Computed values

Compound, Symmetry, Case, Functional, Remark, Result, lab value
MgZn3Si2O8, Cm, -, r²SCAN, -, CBM effective mass 0.33 m_e, -
InGaPSb, Pmm2, -, LDA, -, cell volume per atom 26.5 A^3/atom, -
Y3ScO, Pm-3m, -, HISS, -, calculated energy gap 0.00 eV, -
CaZnO2, P-4m2, -, r2SCAN+rVV10, -, hole effective mass (harmonic mean over directions) 3.195 m_e, -
ZrIr2Ga, I4/mmm, -, SCAN, -, D(E) averaged from about 0.4 eV below to about 0.4 eV above EF 0.242 states/eV per atom, -
BeCd2SeTe2, P3m1, -, GGA-PBEsol, -, cell volume per atom 28.3 A^3/atom, -
chalcopyrite AGS, I-42d, +1.5% isotropic strain within the (110) plane, HSE, -, calculated energy gap 2.17 eV, unstrained AgGaS2 (I-42d): band gap = 2.7 eV
Cd5Se4Te, C2/m, -, LDA, -, D(E) averaged from about 0.2 eV below to about 0.2 eV above EF 0.278 states/eV per atom, -
YTiSi, P4/nmm, -, PET-OMat-S (machine-learned potential), -, cell volume per atom 20.6 A^3/atom, -
Eu2FeH6, Fm-3m, -, r²SCAN, -, net magnetic moment μ 1.56 μ_B/atom, -
Rb4GaBr5, I4, -, GGA-PBEsol, -, bulk modulus B0 14 GPa, -
CuAgSb, P4/nmm, -, r²SCAN, -, cell volume per atom 18.5 A^3/atom, -
Lu3ScS8, P1, -, DSH, -, calculated energy gap 3.07 eV, -
LiAgGa2S4, I-42m, +2.4% isotropic strain within the (001) plane, r²SCAN, without LO-TO splitting, top zone-centre optical mode 389 cm⁻¹, -
Rb3KS2, P-4m2, -, GGA-PBEsol, -, "lowest zone-centre optic mode frequency (negative when imaginary) 52.45 cm⁻¹; orientationally averaged electronic relative permittivity εr,∞ 3.247; directionally averaged lattice thermal conductivity κL at 300 K 1.593 W/(m·K); 300 K lattice thermal conductivity (LTC) transverse to the c axis 1.643 W/(m·K); c-axis lattice thermal conductivity at 300 K 1.494 W/(m·K); average lattice thermal conductivity of the isotopically pure crystal at 300 K 1.596 W/(m·K)", -
MnFe2In, Fm-3m, -, LDA, not the ground state; doubtful, longitudinal wave velocity of the polycrystalline aggregate 5.871 km s⁻¹; aggregate shear-wave velocity VS 3.075 km s⁻¹; Debye temperature (elastic) 444.6 K, -